Simulation summary

| Crystal | System | Method | Remark | Result |
|---|---|---|---|---|
| Pca2_1 Hf₀.₅Zr₀.₅O₂ (111) slab in vacuum (5 cation layers) | polar direction c, Hf/Zr/Hf/Zr plane sequence, each surface loses 1 O per 45 Å² cell and gains 2 F per O lost | r2SCAN+rVV10 | not checked against measurements | avg. O bond length (O CN = 4, positive polar face) 2.17 Å; average Bader charge of 4-fold coordinated O on the positive polar surface -1.34 e |
| Pca2_1 ZrO₂ (111) slab in vacuum (5 cation layers) | polar axis along c, 4 O replaced by NH on each surface per 46 Å² cell | r2SCAN+rVV10 | not checked against measurements | mean d(M–O_4c) at the P⁻ surface 2.17 Å; average net Bader charge of O with 4 cation neighbors at the P− surface -1.35 e |
| a free-standing (111) film of 5 cation layers cut from polar orthorhombic (Pca21) HfO2 | polar axis c, with 2 × (O replaced by 2 F) on each face per 45 Å² cell | r2SCAN+rVV10 | not checked against measurements; it may have no barrier to the lower form; only metastable | avg. O bond length (O CN = 4, positive polar face) 2.19 Å; average Bader charge of 4-fold coordinated O on the positive polar surface -1.34 e |